Compound	Case	Method	Remark	Result
P_W in a-W36Si14N50	avg. over sites	PBEsol on r²SCAN geometries	not checked against measurements; a learned potential made the glass; some hops don't start from their lowest state; only 2 sites gave a value; sites were chosen for an easy hop of the host's atom	binding energy to a neighbouring W vacancy (positive if they attract) 0.90 eV; activation energy of the vacancy hop relative to W's own (barrier difference less binding) -1.22 eV
Au_W in a-Ta40W35Si25	avg. over sites	r2SCAN	not checked against measurements; a learned potential made the glass; only 1 site gave a value; sites were chosen for an easy hop of the host's atom	binding energy to a neighbouring W vacancy (positive if they attract) 0.30 eV; barrier to hop into a neighbouring W vacancy 2.24 eV; activation energy of the vacancy hop relative to W's own (barrier difference less binding) -0.83 eV
P_W in a-W4N	avg. over sites	RPBE on r²SCAN geometries	not checked against measurements; a learned potential made the glass; sites were chosen for an easy hop of the host's atom	binding energy to a neighbouring W vacancy (positive if they attract) 0.32 eV; barrier to hop into a neighbouring W vacancy 0.45 eV; activation energy of the vacancy hop relative to W's own (barrier difference less binding) -0.67 eV
Be_W in a-W64B20N16	avg. over sites	PBEsol on r²SCAN geometries	not checked against measurements; a learned potential made the glass; sites were chosen for an easy hop of the host's atom	binding energy to a neighbouring W vacancy (positive if they attract) -0.04 eV; barrier to hop into a neighbouring W vacancy 0.14 eV; activation energy of the vacancy hop relative to W's own (barrier difference less binding) -0.56 eV
P_W in a-Ta40W35Si25	avg. over sites	PBEsol on r²SCAN geometries	not checked against measurements; a learned potential made the glass; only 1 site gave a value; sites were chosen for an easy hop of the host's atom	binding energy to a neighbouring W vacancy (positive if they attract) 0.57 eV; activation energy of the vacancy hop relative to W's own (barrier difference less binding) -1.60 eV
In_W in a-W50Si20N30	avg. over sites	RPBE on r²SCAN geometries	not checked against measurements; a learned potential made the glass; only 1 site gave a value; sites were chosen for an easy hop of the host's atom	binding energy to a neighbouring W vacancy (positive if they attract) 0.68 eV; barrier to hop into a neighbouring W vacancy 0.35 eV; activation energy of the vacancy hop relative to W's own (barrier difference less binding) -2.42 eV
In_W in a-W4N	avg. over sites	PBEsol on r²SCAN geometries	not checked against measurements; a learned potential made the glass; only 2 sites gave a value; sites were chosen for an easy hop of the host's atom	binding energy to a neighbouring W vacancy (positive if they attract) 0.86 eV
Zr_W in a-Ni55W45	avg. over sites	r2SCAN	not checked against measurements; a learned potential made the glass; only 1 site gave a value; sites were chosen for an easy hop of the host's atom	binding energy to a neighbouring W vacancy (positive if they attract) 0.45 eV